{"formula": "H₃PO₄-induced Si–C bond scission in Si(OSiH₃)(OH)₂–CH₃ (low-k OSG cluster model) in water", "case": "dissociative (D) path, alternative to the lowest located, +3 explicit H2O, 1 M etchant", "xc": "PBE0-D3(BJ)/SMD//B3LYP-D4", "remark": "this method missed its lab check; rough, as a constrained structure stands in for a saddle", "Gibbs free energy of activation ΔG‡ at 25 °C for the greatest climb from the reactants or any previously reached minimum [kJ/mol]": 169.9}
{"formula": "Y adatom on a free-standing 1T-PtSe₂ monolayer with a nearest-neighbour Se divacancy across the layer, one vacancy in the top and one in the bottom face", "case": "transition state for permeation through the layer", "xc": "r2SCAN+rVV10", "out-of-plane distance from the center plane of the sheet [angstrom]": 0.23, "Bader effective charge of Y, positive for electron loss [e]": 1.81, "local magnetic moment on the Y atom from Hirshfeld partitioning [Bohr magnetons]": 0.02, "total magnetic moment [Bohr magnetons]": 1, "shortest Y-Pt distance [angstrom]": 2.62, "shortest Y-Se distance [angstrom]": 2.67}
{"formula": "ordered Ga₀.₈₇₅Al₀.₁₂₅As", "sg": "F4̄3m", "case": "arsenic-site chlorine, ordered alloy, 16e Wyckoff site, 4-fold Ga coordination, average bond length 2.46 Å", "xc": "DD-RSH-CAM", "shortest Cl–Ga bond length, q = +2 [angstrom]": 2.64, "Cl displacement from the ideal lattice site, charge state +2 [angstrom]": 0.05, "shortest Cl–Ga bond length, q = 0 [angstrom]": 2.40, "Cl displacement from the ideal lattice site, charge state 0 [angstrom]": 0.97}
{"formula": "RuCl₃(ads) → RuCl₂(ads) + Cl(ads) on RuAl(110) with mixed Al/Ru termination", "xc": "rev-vdW-DF2", "remark": "this method missed its lab check", "forward activation barrier from the adsorbed reactant [eV]": 0.12}
{"formula": "Al4Sb3As", "sg": "P-43m", "case": "vanadium (V, which isn't a vacancy) on Al's site, an ordered alloy", "xc": "HSE06", "remark": "spin-orbit coupling matters here, and is left out; less sure for a partly filled d or f shell; this method missed its lab check", "acceptor level (1-/0) above Ev [eV]": 0.88, "acceptor level (1-/0) below Ec [eV]": 0.55}
{"formula": "gaseous MgCp(iPr)", "case": "name: (cyclopentadienyl)(isopropyl)magnesium", "xc": "ωB97X-D3(BJ)", "ZPE [eV]": 4.817}
{"formula": "interstitial O near the interfaces of the HfO₂/SiO₂ stack on Si(110)", "case": "0.7 Å into the amorphous SiO₂ film, measured from interface 1 (top (110) surface of Si in contact with SiO₂), bonds to Si: 2 at charge 0, 2 at charge -2", "xc": "HSE06", "remark": "one site in one model; shallow levels aren't counted; the defect moves or rebonds away from this site", "equilibrium charge state for any Fermi level position in the Si gap [e]": 0.00}
{"formula": "RuF₅···HBr precursor complex on the gas-phase protolysis pathway to RuBrF₄ + HF", "case": "2S + 1 = 4", "xc": "r2SCAN-D4//ωB97X-D3(BJ)", "remark": "not checked against measurements", "298 K enthalpy referenced to the isolated reactants [kJ/mol]": -80.6}
{"formula": "HfS2 (P-3m1) with P on 5.56% of the S sites (1.7×10²¹ cm⁻³)", "case": "bulk layered compound, periodic impurities in the neutral charge state, lattice vectors from r2SCAN+rVV10 before doping, SOC off", "xc": "LAK on r2SCAN+rVV10 geometries", "remark": "not checked against measurements; one dopant per cell can't show mixed charge states", "p/NA": 1}
{"formula": "HfZrO4", "sg": "Pc", "case": "Mg on Hf's site next to Ti on Hf's site, polar orthorhombic phase, Hf and Zr in alternate (001) planes, charge -1, spin 1/2, about C1 symmetry, nucleus: O with 2 Hf at 2.02 to 2.21 Å and 1 Zr at 2.16 Å, 2.64 Å from the atom with the most spin", "xc": "DD-PBE0 on HSE06 geometries", "remark": "this charge is never the stable one", "a_iso(¹⁷O) [MHz]": -10.7, "¹⁷O anisotropic HFCC A_aniso (A∥ = A_iso + 2A_aniso) [MHz]": -11.1, "¹⁷O quadrupolar coupling constant CQ [MHz]": 1.76, "integrated spin magnetization in the atom's Voronoi volume [electrons]": 0.063}
{"formula": "amorphous In-Ga-Zn oxide (In:Ga:Zn = 1:3:6)", "case": "O atom (neighbours Zn at 1.91 Å (which has 4 O), In at 2.09 Å (5 O), In at 2.10 Å (5 O); 1.72 Å from the defect) at an O vacancy (charge +2; the missing O was bonded to 3 In and 1 Zn; nearest metals Zn at 2.4 Å, In at 2.4 Å, In at 2.5 Å, In at 2.7 Å and In at 2.9 Å), 1 eV broadening, energy scale calibrated to ZnO's measured peak", "xc": "r2SCAN with half a core hole", "remark": "not checked against measurements; a learned potential made the glass; includes a lasting rearrangement of the glass", "O K-edge XAS peak cross-section (1st of 3 peaks) [Mb]": 1.29, "peak absorption cross section at the oxygen K edge (2nd peak out of 3) [Mb]": 0.58, "O K-edge XANES intensity at the top of peak 3 of 3 (as a cross section) [Mb]": 0.67}
{"formula": "RhSi", "sg": "P2₁3", "case": "B20 structure, relaxed shear on (001) along [100]", "xc": "r2SCAN", "energy increase ΔE relative to the unsheared crystal at 1.4% shear strain [meV atom⁻¹]": 0.8, "energy increase ΔE relative to the unsheared crystal at 3.5% shear strain [meV atom⁻¹]": 5.0, "energy increase ΔE relative to the unsheared crystal at 7% shear strain [meV atom⁻¹]": 19.8, "energy increase ΔE relative to the unsheared crystal at 10.5% shear strain [meV atom⁻¹]": 43.5, "energy increase ΔE relative to the unsheared crystal at 14% shear strain [meV atom⁻¹]": 74.3, "energy increase ΔE relative to the unsheared crystal at 15.8% shear strain [meV atom⁻¹]": 91.2}